Within PBE0-D3(BJ)//ωB97X-D3(BJ), dissociative electron capture by gaseous W(CF3)F5 to give W(CF3)F4⁻ and atomic fluorine (remark: not checked against measurements) is found to have a thermochemical threshold at 0 K of 1.46 eV. the H⁻/BH3(py) DEA channel (gas phase, BH2(py) as the neutral fragment) (py: pyridine) was studied in B2GP-PLYP-D3(BJ)//ωB97X-D3(BJ) (remark: not checked against measurements), where its thermochemical threshold at 0 K equals 2.54 eV. the gas-phase dissociative electron attachment e⁻ + SiCpF3 → SiCpF2 + F⁻ was studied in r²SCAN-D4//ωB97X-D3(BJ) (remark: not checked against measurements), where its thermochemical threshold at 0 K equals 3.52 eV. Within r²SCAN-D4//ωB97X-D3(BJ), the gas-phase dissociative ionization e⁻ + TiCl3(OMe) → TiCl3⁺ + OCH3 + 2 e⁻ (remark: not checked against measurements) is found to have a thermochemical threshold at 0 K of 12.83 eV. Within r²SCAN-D4//ωB97X-D3(BJ), the gas-phase dissociative electron attachment e⁻ + Co(SiCl3)(CO)3 → Co(CO)3 + SiCl3⁻ (remark: not checked against measurements; the double hybrid and the other functionals disagree) is found to have a thermochemical threshold at 0 K of -0.27 eV. Within B2GP-PLYP-D3(BJ)//ωB97X-D3(BJ), the gas-phase dissociative ionization e⁻ + Si(OH)(OMe)2 → Si(OH)(OMe) + OCH3⁺ (rearranged) + 2 e⁻ (remark: not checked against measurements) is found to have a thermochemical threshold at 0 K of 10.04 eV. Within B2GP-PLYP-D3(BJ)//ωB97X-D3(BJ), the gas-phase dissociative ionization e⁻ + Ni(dmap)2 → Ni(dmap) + dmap⁺ (rearranged) + 2 e⁻ (dmap: 1-dimethylamino-2-propoxo) (remark: not checked against measurements; spin-contaminated; an electronic state is unsure) is found to have a thermochemical threshold at 0 K of 10.02 eV. Within B2GP-PLYP-D3(BJ)//ωB97X-D3(BJ), the gas-phase ion-pair formation e⁻ + GaMe2(NHMe) → GaMe(NHMe)⁺ + CH3⁻ + e⁻ (remark: not checked against measurements) is found to have a thermochemical threshold at 0 K of 9.39 eV. Within CCSD(T)//ωB97X-D3(BJ), the gas-phase dissociative ionization e⁻ + RuF3Cl → RuF2Cl⁺ + F + 2 e⁻ (remark: not checked against measurements; some of this molecule's thresholds have a large triples correction; a ground state's spin is unsure) is found to have a thermochemical threshold at 0 K of 13.44 eV. Within r²SCAN-D4//ωB97X-D3(BJ), the gas-phase dissociative ionization e⁻ + MgH(tBu) → Mg(tBu) + H⁺ + 2 e⁻ (remark: not checked against measurements) is found to have a thermochemical threshold at 0 K of 16.31 eV. Within CCSD(T)//ωB97X-D3(BJ), the WO⁺ + Cl + 2e⁻ channel in electron ionization of gaseous WOCl (remark: not checked against measurements; some of this molecule's thresholds have a large triples correction) is found to have a thermochemical threshold at 0 K of 12.32 eV. Within CCSD(T)//ωB97X-D3(BJ), the gas-phase dissociative electron attachment e⁻ + AlMe(NEtMe) → AlMe + NEtMe⁻ (remark: not checked against measurements) is found to have a thermochemical threshold at 0 K of 1.75 eV. Within r²SCAN-D4//ωB97X-D3(BJ), the gas-phase ion-pair formation e⁻ + TiMeF2 → TiF2⁺ + CH3⁻ + e⁻ (remark: not checked against measurements) is found to have a thermochemical threshold at 0 K of 10.69 eV. Within B2GP-PLYP-D3(BJ)//ωB97X-D3(BJ), the gas-phase dissociative ionization e⁻ + tBuBr → tBu + Br⁺ + 2 e⁻ (parent molecule: tert-butyl bromide) (remark: this method's mean absolute error is over its lab check's limit) is found to have a thermochemical threshold at 0 K of 14.56 eV. Within ωB97M-V//ωB97X-D3(BJ), the electron-induced heterolytic cleavage MoOBr2 → MoBr2⁺ + O⁻ in the gas phase (remark: not checked against measurements) is found to have a thermochemical threshold at 0 K of 13.57 eV. the reaction N2O(g) + e⁻ → N⁺(g) + NO⁻(g) + e⁻ (parent molecule: nitrous oxide) was studied in B2GP-PLYP-D3(BJ)//ωB97X-D3(BJ) (remark: not checked against measurements), where its thermochemical threshold at 0 K equals 19.39 eV. the gas-phase electron-impact dissociative ionization e + SiCl3(OAc) → SiCl3⁺ + OAc + 2e was studied in B2GP-PLYP-D3(BJ)//ωB97X-D3(BJ) (remark: not checked against measurements), where its thermochemical threshold at 0 K equals 12.77 eV. the formation of the Ir(O2CH)⁺/O2CH⁻ ion pair in electron collisions with free Ir(O2CH)2 molecules was studied in PBE0-D3(BJ)//ωB97X-D3(BJ) (remark: not checked against measurements), where its thermochemical threshold at 0 K equals 9.63 eV. Within ωB97M-V//ωB97X-D3(BJ), the gas-phase ion-pair formation e⁻ + Ga(NMe2)3 → Ga(NMe2)2⁺ + NMe2⁻ + e⁻ (remark: not checked against measurements) is found to have a thermochemical threshold at 0 K of 8.91 eV. the gas-phase dissociative electron attachment e⁻ + CH3CF=CH2 → CH2=CF + CH3⁻ (parent molecule: 2-fluoropropene) was studied in r²SCAN-D4//ωB97X-D3(BJ) (remark: not checked against measurements), where its thermochemical threshold at 0 K equals 4.31 eV. the gas-phase dissociative ionization e⁻ + Rh(OMe)2 → Rh(OMe)⁺ (rearranged) + OCH3 + 2 e⁻ was studied in r²SCAN-D4//ωB97X-D3(BJ) (remark: not checked against measurements), where its thermochemical threshold at 0 K equals 10.38 eV. the gas-phase dissociative ionization e⁻ + iPrCpH → C5H5⁺ (SMILES [C]1=CC=CC1) + iPr + 2 e⁻ (parent molecule: 1-isopropylcyclopentadiene) was studied in CCSD(T)//ωB97X-D3(BJ) (remark: a ground state's spin is unsure), where its thermochemical threshold at 0 K equals 12.79 eV. Within B2GP-PLYP-D3(BJ)//ωB97X-D3(BJ), the gas-phase dissociative ionization e⁻ + BEt2 → BEt + C2H5⁺ + 2 e⁻ (remark: not checked against measurements) is found to have a thermochemical threshold at 0 K of 11.20 eV. Within B2GP-PLYP-D3(BJ)//ωB97X-D3(BJ), the GeBrI + Br⁻ channel of DEA to gaseous GeBr2I (remark: not checked against measurements) is found to have a thermochemical threshold at 0 K of -1.64 eV. the WF3(OH) + F⁻ channel of DEA to gaseous WF4(OH) was studied in ωB97M-V//ωB97X-D3(BJ) (remark: not checked against measurements), where its thermochemical threshold at 0 K equals 1.44 eV. Within r²SCAN-D4//ωB97X-D3(BJ), the gas-phase dissociative ionization e⁻ + Ru(acac)2(CO) → Ru(acac)(CO) + acac⁺ (rearranged) + 2 e⁻ (acac: acetylacetonato) (remark: not checked against measurements) is found to have a thermochemical threshold at 0 K of 12.29 eV. Within r²SCAN-D4//ωB97X-D3(BJ), the capture of a free electron by vapor-phase Zr(OH)3 with dissociation to Zr(OH)2⁻ + OH (remark: not checked against measurements) is found to have a thermochemical threshold at 0 K of 5.17 eV. the gas-phase dissociative ionization e⁻ + GeF4(NH3) → GeF4 + NH3⁺ + 2 e⁻ was studied in B2GP-PLYP-D3(BJ)//ωB97X-D3(BJ) (remark: not checked against measurements), where its thermochemical threshold at 0 K equals 10.75 eV. the process e⁻ + NiPr2 → CH3CHNCH(CH3)2 + CH3⁻ (dissociative attachment, gas phase) (parent molecule: diisopropylaminyl radical) was studied in PBE0-D3(BJ)//ωB97X-D3(BJ) (remark: not checked against measurements), where its thermochemical threshold at 0 K equals 0.97 eV. Within r²SCAN-D4//ωB97X-D3(BJ), the gas-phase dissociative electron attachment e⁻ + BH2 → BH + H⁻ (remark: not checked against measurements) is found to have a thermochemical threshold at 0 K of 3.25 eV. Within CCSD(T)//ωB97X-D3(BJ), the gas-phase ion-pair formation e⁻ + SnH2(OH) → SnH2⁺ (as loosely held pieces) + OH⁻ + e⁻ (remark: not checked against measurements) is found to have a thermochemical threshold at 0 K of 8.70 eV. Within r²SCAN-D4//ωB97X-D3(BJ), the gas-phase dissociative electron attachment e⁻ + n-C6H14 → CH3CH2CH2CH2CH2⁻ + CH3 (parent molecule: hexane) (remark: not checked against measurements) is found to have a thermochemical threshold at 0 K of 3.60 eV.